First-principles data

GeSi2C2Sn [I-4m2]; HISS (remark: doubtful); calculated band gap: 0.33 eV